{"compound": "hydrogenated amorphous silicon carbonitride (SiCN:H) with 21% H (modelled as Si46N32C26H28)", "system": "reaction Si-N + HF → Si-F + H-N of one molecule with one Si-N bond, at one 1.73 Å bond picked as typical, with the attacked Si bonded to 2 N and 2 C, and the leaving N to 3 Si at angles of 121° and 122° to the bond, with the molecule beside it, before it reacts", "method": "r2SCAN+rVV10", "remark": "the glass is a bond-switching model", "net Bader charge of the silicon atom under attack [e]": 2.95, "Bader charge on the leaving N atom [e]": -2.30, "q_Bader(F of the molecule) [e]": -0.80, "Bader charge on the transferred H atom [e]": 0.66}
{"compound": "a-Si:H with 10 at.% H (H12Si108 model)", "system": "reaction Si-Si + HF → Si-F + H-Si of one molecule with one Si-Si bond, at one 2.43 Å bond picked for a low product, with the attacked Si bonded to 4 Si, and the leaving Si to 4 Si at angles of 62°, 91° and 119° to the bond, with the molecule beside it, before it reacts", "method": "r2SCAN+rVV10", "remark": "a learned potential made the glass", "net Bader charge of the silicon atom under attack [e]": -0.21, "Bader charge on the leaving Si atom [e]": -0.11, "q_Bader(F of the molecule) [e]": -0.80, "Bader charge on the transferred H atom [e]": 0.59}
{"compound": "hydrogenated amorphous silicon carbonitride (SiCN:H) with 39% H (modelled as Si36N22C28H54)", "system": "reaction Si-N + H2 → Si-H + H-N of one molecule with one Si-N bond, at one 1.77 Å bond picked for a low product, with the attacked Si bonded to 1 H, 1 N and 2 C, and the leaving N to 1 H and 2 Si at angles of 114° and 121° to the bond, at the transition state", "method": "r2SCAN+rVV10", "remark": "the glass is a bond-switching model", "net Bader charge of the silicon atom under attack [e]": 2.74, "Bader charge on the leaving N atom [e]": -1.79, "Bader charge q of the attacking H from the incoming molecule [e]": -0.58, "Bader charge on the transferred H atom [e]": 0.42}
{"compound": "Si4O5N2 glass", "system": "reaction Si-N + HF → Si-F + H-N of one molecule with one Si-N bond, one 1.62 Å bond in a 142° Si–N–Si bridge, selected for low TS energy, attack at the Si center bearing 3 N and 1 O, leaving N shared by 2 Si, evaluated with the still intact molecule next to the bond", "method": "r2SCAN+rVV10", "remark": "a learned potential made the glass", "net Bader charge of the silicon atom under attack [e]": 3.09, "Bader charge on the leaving N atom [e]": -2.21, "q_Bader(F of the molecule) [e]": -0.80, "Bader charge on the transferred H atom [e]": 0.73}
{"compound": "fluorosilicate glass (SiOF) with 7 atomic percent fluorine (model composition Si36F8O68)", "system": "reaction Si-F + H2 → Si-H + HF of one molecule with one Si-F bond, at one 1.58 Å bond picked for a low product, with the attacked Si bonded to 1 F and 3 O, and the leaving F to 1 Si, at the transition state", "method": "r2SCAN+rVV10", "remark": "the glass is a bond-switching model", "net Bader charge of the silicon atom under attack [e]": 3.22, "Bader charge on the leaving F atom [e]": -0.77, "Bader charge q of the attacking H from the incoming molecule [e]": -0.51, "Bader charge on the transferred H atom [e]": 0.48}
{"compound": "hydrogenated silicon nitride glass (SiN:H, H atomic fraction 20%) represented by Si44N62H26", "system": "reaction Si-H + H2O → Si-OH + H2 of one molecule with one Si-H bond, at one 1.48 Å bond picked for a low transition state, with the attacked Si bonded to 1 H and 3 N, and the leaving H to 1 Si, with the molecule beside it, before it reacts", "method": "r2SCAN+rVV10", "remark": "the glass is a bond-switching model", "net Bader charge of the silicon atom under attack [e]": 3.00, "Bader charge on the leaving H atom [e]": -0.68, "q_Bader(O of the molecule) [e]": -1.28, "Bader charge on the transferred H atom [e]": 0.64}
{"compound": "organosilica glass (SiCOH) with equimolar CH3 and Si (model composition Si22C22O33H66)", "system": "reaction Si-CH3 + NH3 → Si-NH2 + CH4 of one molecule with one Si-CH3 bond, activated complex formed at one 1.85 Å bond taken as typical, where the attacked silicon bonds to 3 O and 1 C and the departing carbon to 3 H and 1 Si, making angles of 110°, 111° and 112° with the bond", "method": "r2SCAN+rVV10", "remark": "the glass is a bond-switching model", "net Bader charge of the silicon atom under attack [e]": 3.18, "Bader charge on the leaving C atom [e]": -0.48, "q_Bader(N of the molecule) [e]": -1.51, "Bader charge on the transferred H atom [e]": 0.37}
{"compound": "amorphous SiOCN with 11 at.% H (Si40O40N18C10H14 model)", "system": "reaction Si-N + H2O → Si-OH + H-N of one molecule with one Si-N bond, at one 1.73 Å bond picked for a low transition state, with the attacked Si bonded to 2 O, 1 N and 1 C, and the leaving N to 3 Si at angles of 107° and 135° to the bond, at the transition state", "method": "r2SCAN+rVV10", "remark": "the glass is a bond-switching model; the attacked bond doesn't fully break", "net Bader charge of the silicon atom under attack [e]": 3.09, "Bader charge on the leaving N atom [e]": -2.03, "q_Bader(O of the molecule) [e]": -1.42, "Bader charge on the transferred H atom [e]": 0.48}
{"compound": "Si40O70 model of amorphous SiOₓ with x = 1.75", "system": "reaction Si-O + NH3 → Si-NH2 + H-O of one molecule with one Si-O bond, pre-reaction complex at one 1.63 Å bond chosen for a low-energy transition state, attacked Si bonded to 4 O, leaving O bonded to 2 Si, Si–O–Si angle 137°", "method": "r2SCAN+rVV10", "remark": "the glass is a bond-switching model", "net Bader charge of the silicon atom under attack [e]": 3.26, "Bader charge on the leaving O atom [e]": -1.62, "q_Bader(N of the molecule) [e]": -1.39, "Bader charge on the transferred H atom [e]": 0.49}
{"compound": "low-k organosilicate glass (SiCOH) with a 2:3 CH3:Si ratio (Si27C18O45H54 supercell)", "system": "reaction Si-O + HF → Si-F + H-O of one molecule with one Si-O bond, at the saddle point for cleaving one typical 1.63 Å bond of a 145° Si–O–Si bridge, attacked Si center with 3 O and 1 C ligands, leaving O linked to 2 Si", "method": "r2SCAN+rVV10", "remark": "the glass is a bond-switching model", "net Bader charge of the silicon atom under attack [e]": 3.13, "Bader charge on the leaving O atom [e]": -1.55, "q_Bader(F of the molecule) [e]": -0.83, "Bader charge on the transferred H atom [e]": 0.68}
{"compound": "hydrogenated amorphous SiC with 42 atomic percent hydrogen (simulated as Si40C44H60)", "system": "reaction Si-H + H2O → Si-OH + H2 of one molecule with one Si-H bond, at one 1.49 Å bond picked for a low transition state, with the attacked Si bonded to H at 1.49, C at 1.85, C at 1.93 and C at 1.97 Å, and the leaving H to 1 Si, in the product", "method": "r2SCAN+rVV10", "remark": "the glass is a bond-switching model", "net Bader charge of the silicon atom under attack [e]": 2.83, "q_Bader(O of the molecule) [e]": -1.45}
{"compound": "Si32P4O74 supercell representing PSG with Si/P = 8", "system": "reaction Si-O + H2 → Si-H + H-O of one molecule with one Si-O bond, single representative site in the absence of the molecule, bond length 1.63 Å, bond angle 130° at O, nearest neighbors 4 O for the attacked Si and 2 Si for the leaving O", "method": "r2SCAN+rVV10", "remark": "the glass is a bond-switching model", "net Bader charge of the silicon atom under attack [e]": 3.26, "Bader charge on the leaving O atom [e]": -1.63}
{"compound": "low-k organosilicate glass (SiCOH) with a 1:3 CH3:Si ratio (Si30C10O55H30 supercell)", "system": "reaction Si-O + HCl → Si-Cl + H-O of one molecule with one Si-O bond, saddle-point configuration for one bond chosen for a low-lying TS, originally 1.65 Å long, with target Si attached to 3 O and 1 C and departing O to 2 Si at 122° relative to the bond", "method": "r2SCAN+rVV10", "remark": "the glass is a bond-switching model", "net Bader charge of the silicon atom under attack [e]": 3.07, "Bader charge on the leaving O atom [e]": -1.54, "q_Bader(Cl of the molecule) [e]": -0.75, "Bader charge on the transferred H atom [e]": 0.69}
{"compound": "silicon-rich hydrogenated amorphous silicon nitride (SiN:H) with 13% H (modelled as Si52N56H16)", "system": "reaction Si-Si + H2O → Si-OH + H-Si of one molecule with one Si-Si bond, at one 2.37 Å bond picked for a low product, with the attacked Si bonded to 3 N and 1 Si, and the leaving Si to 3 N and 1 Si at angles of 98°, 98° and 117° to the bond, at the transition state", "method": "r2SCAN+rVV10", "remark": "the glass is a bond-switching model", "net Bader charge of the silicon atom under attack [e]": 2.81, "Bader charge on the leaving Si atom [e]": 2.24, "q_Bader(O of the molecule) [e]": -1.32, "Bader charge on the transferred H atom [e]": 0.10}
{"compound": "amorphous Si2N2O", "system": "reaction Si-O + H2 → Si-H + H-O of one molecule with one Si-O bond, at one 1.6 Å bond picked as typical, with the attacked Si bonded to 3 O and 1 N, and the leaving O to 2 Si at an angle of 145° to the bond, with the molecule beside it, before it reacts", "method": "r2SCAN+rVV10", "remark": "a learned potential made the glass", "net Bader charge of the silicon atom under attack [e]": 3.23, "Bader charge on the leaving O atom [e]": -1.65, "Bader charge q of the attacking H from the incoming molecule [e]": -0.02, "Bader charge on the transferred H atom [e]": 0.00}
{"compound": "amorphous SiBCN with 8 at.% H (Si28B24N54C8H10 model)", "system": "reaction Si-C + H2O → Si-OH + H-C of one molecule with one Si-C bond, at one 1.93 Å bond picked for a low transition state, with the attacked Si bonded to 3 N and 1 C, and the leaving C to 2 B and 2 Si at angles of 95°, 112° and 129° to the bond, before the molecule comes", "method": "r2SCAN+rVV10", "remark": "the glass is a bond-switching model", "net Bader charge of the silicon atom under attack [e]": 2.89, "Bader charge on the leaving C atom [e]": -2.44}
{"compound": "SiO2 glass", "system": "reaction Si-O + H2O → Si-OH + H-O of one molecule with one Si-O bond, single typical site, bond length 1.62 Å, target Si coordination: 4 O, leaving O coordination: 2 Si, bond angle at O: 128°, molecule alongside but not yet reacted", "method": "r2SCAN+rVV10", "remark": "a learned potential made the glass", "net Bader charge of the silicon atom under attack [e]": 3.27, "Bader charge on the leaving O atom [e]": -1.63, "q_Bader(O of the molecule) [e]": -1.25, "Bader charge on the transferred H atom [e]": 0.62}
{"compound": "a-SiO2 with OH:Si = 1:6 (Si36O75H6 cell)", "system": "reaction Si-O + H2O → Si-OH + H-O of one molecule with one Si-O bond, single typical site, bond length 1.61 Å, target Si coordination: 4 O, leaving O coordination: 2 Si, bond angle at O: 171°, molecule alongside but not yet reacted", "method": "r2SCAN+rVV10", "remark": "the glass is a bond-switching model", "net Bader charge of the silicon atom under attack [e]": 3.28, "Bader charge on the leaving O atom [e]": -1.64, "q_Bader(O of the molecule) [e]": -1.26, "Bader charge on the transferred H atom [e]": 0.63}
{"compound": "Si32C16O48H32 model of organosilicate glass (SiCOH) in which one bridge in four is CH2", "system": "reaction Si-O + NH3 → Si-NH2 + H-O of one molecule with one Si-O bond, at one 1.62 Å bond picked for a low product, with the attacked Si bonded to 4 O, and the leaving O to 2 Si at an angle of 131° to the bond, with the molecule beside it, before it reacts", "method": "r2SCAN+rVV10", "remark": "the glass is a bond-switching model", "net Bader charge of the silicon atom under attack [e]": 3.27, "Bader charge on the leaving O atom [e]": -1.64, "q_Bader(N of the molecule) [e]": -1.18, "Bader charge on the transferred H atom [e]": 0.39}
{"compound": "Si42C10O64 model of amorphous silicon oxycarbide containing 9 at.% carbon and no hydrogen", "system": "reaction Si-C + HF → Si-F + H-C of one molecule with one Si-C bond, at one 1.89 Å bond picked as typical, with the attacked Si bonded to 2 O and 2 C, and the leaving C to 4 Si at angles of 82°, 112° and 120° to the bond, in the product", "method": "r2SCAN+rVV10", "remark": "the glass is a bond-switching model", "net Bader charge of the silicon atom under attack [e]": 3.11, "Bader charge on the leaving C atom [e]": -2.08, "q_Bader(F of the molecule) [e]": -0.86, "Bader charge on the transferred H atom [e]": 0.01}